First-principles data

Within r²SCAN+rVV10, a germanium-for-nickel substitution (site 1 of 3) in Ni₂MgO₄ [C2/m] (substitution level 1/8) is found to have a spin polarisation in the vicinity of the Fermi level of 95.31 %, a net magnetic moment of the simulation cell (spin only) of 8 μ_B and a largest single-site spin moment (m_max) of 1.607 μ_B.